First-principles data

Q: What does DD-RSH-CAM give for a Mo-on-As substitution (Mo_As) in PbAs₂O₆ [P-31m]?
A: The transition level above valence band (0/-1) is 3.06 eV and the transition level below conduction band (0/-1) is 1.89 eV.